| Compound | Space group | System | Theory | Remark | Result |
|---|---|---|---|---|---|
| Fe$_5$Pt | Cmmm, no. 65 | - | DFT (PBEsol) | - | net magnetic moment 2.33 μB per atom |
| CrMoTe$_4$ | P$\bar{6}$m2, no. 187 | - | vdW-DF-cx | - | density of states within about 0.2 eV of the Fermi level 0.378 states/eV per atom; spin polarisation near the Fermi level 77.99 %; largest spin moment on one atom 2.380 μB |
| ZnAgMn$_2$ | P4/mmm, no. 123 | - | SevenNet-0 (machine-learned potential) | doubtful: it relaxed to a cell whose proportions differ from the given one's by over 8% | volume 15.1 Å³ per atom |
| ordered Sn$_{0.5}$Si$_{0.5}$O$_2$ | I4$_1$md, no. 109 | - | r²SCAN+rVV10 | - | mean electron effective mass 0.30 electron masses |
| Hf3ZrS8 | C2/m | +3% biaxial strain in the (100) plane | PBE+D3(BJ) | - | lattice constant a 23.57 Å; lattice constant b 3.719 Å; lattice constant c 6.433 Å; density 5.405 g/cm³; mean distance to the nearest neighbour 2.560 Å; shortest distance from S to its first shell of neighbours 2.553 Å |
| Bi$_2$Ba$_2$O$_5$ | P2$_1$/c, no. 14 | - | HSE06@PBE | - | calculated band gap 2.97 eV |
| yttrium orthoaluminate | R3m, no. 160 | - | DFT (PBEsol) | - | shear modulus (Hill average) 79.66 GPa; Young's modulus (Hill average) 208.5 GPa; elastic constant C11 256.5 GPa; elastic constant C12 125.1 GPa; elastic constant C13 145.0 GPa |
| BiSr$_2$AsO$_6$ | I4/m, no. 87 | (001) plane strained biaxially by -4.5% | DFT (PBE) | - | mean electron effective mass 0.55 electron masses |